Calculated properties

Compound  System  Theory  Remark  Result
gaseous ZrH2⁺  cation of: zirconium dihydride  ωB97M-V//ωB97X-D3(BJ)  -  multiplicity of the electronic ground state 2
gas-phase abstraction from PtCl2(CO)2 by SiH3 to form PtCl(CO)2 and SiH3Cl  -  PBE0-D3(BJ)//ωB97X-D3(BJ)  the same calculation in ωB97M-V missed its lab check on activation energies; strong spin-orbit coupling is left out  enthalpy of the doublet transition state relative to the separated reactants at 298 K -54.6 kJ/mol
bare ruthenium(0001)  reaction [C2H3O2]* + Ru(cymene)(chd) → [C2H3O2]Ru(cymene)* + chd (Ru(cymene)(chd) = (1,3-cyclohexadiene)(p-cymene)ruthenium) at a full inhibitor layer of acetic acid (bound by AcOH → C2H3O2* + ½ H2; 7.6 per nm²), 1.57 nm² cell, gas at 10 Pa  transition-state theory on r²SCAN+rVV10  not checked against measurements; from a constrained structure, not a true saddle; the constraint may raise the top; with estimated vibrations  Arrhenius activation energy of the reaction from the adsorbed state at 250 °C 2.96 eV; log10 of the attempt frequency for reaction from the adsorbed state in s⁻¹ at 250 °C 12.3; decadic logarithm of the rate coefficient in s⁻¹ for reaction out of the adsorbed state at 250 °C -16.2; log10 of the reaction probability per surface collision at 250 °C -32.6
Ge(110) surface with all other sites capped by H  band of the bend of GeH bonded to three Ge (2 modes per cell) at the reacting site before the step PH3(g) → PH2* + H* (at two bonded surface atoms (bare Ge and bare Ge)), 1.4 nm² cell  rev-vdW-DF2  -  intensity-weighted mean harmonic frequency 546 cm⁻¹
gaseous InH3(NHMe2)⁻  doublet, in loosely held pieces, anion of: (dimethylamine)trihydridoindium  ωB97X-D3(BJ)  the ion is at best metastable  In partial atomic charge (Hirshfeld) -0.21 e; Hirshfeld spin density on In 0.82
bare Mo(110)  reaction [C5H7O2]* + Mo(CO)6 → [C5H7O2]Mo(CO)5* + CO at a full inhibitor layer of acetylacetone (enol) (bound by Hacac → C5H7O2* + ½ H2; 3.3 per nm²), less one molecule per cell,, 1.54 nm² cell  optB88-vdW//r²SCAN+rVV10  not checked against measurements; other bonds change too  adsorbed-product state energy with respect to the isolated reactants -1.31 eV; reaction energy to the fully separated products, referenced to the separated reactants -1.37 eV
the gas-phase ligand exchange MoO2Br2 + Zn(C2H5)2 → MoO2(C2H5)Br + Zn(C2H5)Br  -  ωB97X-D3(BJ)  -  Mo-C distance (new bond, first product) 2.09 Å; Mayer bond order between the newly bonded Mo and C atoms in the first product 1.03; charge on Mo in the first product from Hirshfeld population analysis 0.85 e; r_Zn–Br (new bond in product 2) 2.24 Å; Mayer bond order of the new Zn-Br bond in the second product 1.04; charge on the zinc centre in the second product by Hirshfeld partitioning 0.48 e
amorphous InGaZnO4  O atom (bonded to 2 In and 2 Zn; 3.58 Å from the defect) at interstitial H (charge +1; as a hydroxyl; nearest metals Ga at 2.3 Å, In at 2.7 Å, In at 2.8 Å, Ga at 2.8 Å and In at 3.0 Å)  r2SCAN  not checked against measurements; a learned potential made the glass; without the cell's charged background, about 0.2 eV higher per unit of positive charge; with the core hole its sign may differ  initial-state O 1s binding energy relative to the average for oxygen in the defect-free film 0.19 eV; change in the atom's initial-state O 1s binding energy on introducing the defect 0.11 eV
(2×1)-reconstructed Si(100) carrying one F on every dimer atom  etch step (*Si)2(*SiF)SiF + HF(g) → (*Si)(*SiF)SiF2 + *SiH (HF breaking the Si-Si back bond), 1.18 nm² cell  transition-state theory on ωB97M-V//r²SCAN+rVV10  r2SCAN+rVV10 missed its lab check on barriers  log10 of the rate per vacant site in s⁻¹ for barrier crossing from the gas phase, 1 Torr and 25 °C -18.4; log10 of the rate per vacant site in s⁻¹ for barrier crossing from the gas phase, 1 Torr and 250 °C -9.2; log10 of the rate per vacant site in s⁻¹ for barrier crossing from the gas phase, 1 Torr and 600 °C -4.2; log10 of the rate coefficient in s⁻¹ for crossing the activation barrier from the adsorbed state, 25 °C -15.3; log10 of the rate coefficient in s⁻¹ for crossing the activation barrier from the adsorbed state, 250 °C -3.5; log10 of the rate coefficient in s⁻¹ for crossing the activation barrier from the adsorbed state, 600 °C 2.8
amorphous SiO2 with 4.1 OH per nm²  Ru atom (in a molecule with no bond to the surface; bonded to 8 C) of intact adsorbed RuCpEt(CO)2, coverage 0.69 per nm²  r²SCAN ΔSCF on r²SCAN+rVV10 geometries  not checked against measurements; one small patch, and a learned potential made the glass; the surface is metastable, as it has a lower form; less sure for a transition metal in a compound  core-level Ru 3d5/2 binding-energy shift (relative to Ru bonded to 8 C in gaseous RuCpEt(CO)2) -0.39 eV; initial-state part of the Ru 3d5/2 shift (relative to Ru bonded to 8 C in gaseous RuCpEt(CO)2) 0.35 eV; final-state (screening) part of the Ru 3d5/2 shift (relative to Ru bonded to 8 C in gaseous RuCpEt(CO)2) -0.74 eV
free-standing (101) slab of polar orthorhombic (Pca21) Hf$_{0.5}$Zr$_{0.5}$O$_{2}$ with 8 cation layers  polar axis c, Hf and Zr in alternate planes, with 3 × (O replaced by 2 F) on each face per 37 Å² cell  r²SCAN+rVV10  not checked against measurements  percent change in the distance between cation planes 1 and 2 with respect to the bulk (counting from the positively polarized surface) -5.2 %; percent change in the distance between cation planes 2 and 3 with respect to the bulk (counting from the positively polarized surface) 15.8 %; percent change in the distance between cation planes 3 and 4 with respect to the bulk (counting from the positively polarized surface) -4.4 %; percent change in the distance between cation planes 4 and 5 with respect to the bulk (counting from the positively polarized surface) 0.9 %; percent change in the distance between cation planes 5 and 6 with respect to the bulk (counting from the positively polarized surface) 3.9 %; percent change in the distance between cation planes 6 and 7 with respect to the bulk (counting from the positively polarized surface) 3.0 %
aqueous cleavage of the Si-Si bond of SiH(NH2)2-SiH3 (a cluster model of silicon-rich nitride) by OH⁻  3 further explicit waters, etchant at 1 mol/L, associative path  ωB97M-V/C-PCM//B3LYP-D4  this method missed its lab check  G$_{rel}$ of the product complex (25 °C, reference: infinitely separated reactants) -101.8 kJ/mol
tetragonal (P42/nmc) Hf0.5Zr0.5O2 with Al on 6.25% of the cation sites and compensating vacancies on 1.56% of the O sites  clamped to the polar phase's (111) plane at -2% biaxial strain, in its own lowest orientation, one quasi-random Hf15Zr15Al2O63 cell  PBEsol  not checked against measurements; the tetragonal cell is distorted, and is tetragonal only on average  calculated band gap (counting any defect levels) 3.87 eV
the aqueous cleavage of the In-As bond of In(OH)2(H2O)-AsH2 (a cluster model of InAs) by H2SO4  3 further explicit waters, etchant at 1 mol/L, its parts already together, a path on which the metal first binds the new group  ωB97M-V/SMD//B3LYP-D4  this method missed its lab check; the change with temperature is unreliable; the metal has fewer neighbors than in many solids, so may react far more easily than its film; the metal may hold too few waters; ωB97M-V's barriers on metals are below measured ones  effective activation Gibbs energy at 80 °C (maximum rise above the lowest preceding minimum, reactants included) 95.2 kJ/mol; log10(k$_{Eyring}$/s⁻¹) per bond at 80 °C with 1 mol/L pre-associated etchant -1.2; effective activation Gibbs energy at 160 °C (maximum rise above the lowest preceding minimum, reactants included) 96.2 kJ/mol; log10(k$_{Eyring}$/s⁻¹) per bond at 160 °C with 1 mol/L pre-associated etchant 1.4
single C atom inserted into amorphous Ru$_{50}$Ta$_{50}$  in one cell, at the most stable site, with nearby atoms Ru 2.17, Ta 2.17, Ru 2.18, Ta 2.20, Ta 2.28, Ta 2.31, Ta 2.37 Å away, without zero-point energy  r2SCAN  not checked against measurements; a learned potential made the glass  solution energy at the most stable site (per atom, from diamond) -1.03 eV
a-MoO$_{3}$ with 4.1 OH/nm² (Mo native oxide model)  reaction O-H* + Ru(tmm)(CO)3 → O-Ru(CO)3(tmm·H)* (Ru(tmm)(CO)3 = tricarbonyl(trimethylenemethane)ruthenium) at a full inhibitor layer of 3-hexyne (bound by hexyne + H* → C6H11*; 2.7 per nm²), 1.46 nm² cell, gas at 10 Pa  transition-state theory on optB88-vdW//r²SCAN+rVV10  not checked against measurements; a structure isn't fully relaxed; from a constrained structure, not a true saddle; one patch of a glass that a learned potential made; the product can fall back, so it assumes a further step that takes 1 s; with estimated vibrations  log10(net TOF / s⁻¹) at 150 °C, without competing reactions -17.6; log10(net TOF / s⁻¹) at 250 °C, without competing reactions -16.7; log10(net TOF / s⁻¹) at 350 °C, without competing reactions -16.2